Calculated properties

cesium tetrabromocuprate (Cs$_2$CuBr$_4$) [#62]; HSE06; calculated lowest direct bandgap 1.92 eV
Sc$_2$SnSe$_4$ [#63]; HSE06; calculated lowest direct bandgap 1.60 eV; calculated electronic band gap E$_g$ with SOC included 1.09 eV; calculated SOC-corrected minimum direct gap 1.57 eV
Na$_5$CuO$_2$(CO$_3$) [#25]; HSE06; calculated lowest direct bandgap 3.25 eV; calculated electronic band gap E$_g$ with SOC included 3.24 eV
K$_2$AgNiCl$_6$ [#87]; r2SCAN+U; calculated lowest direct bandgap 0.40 eV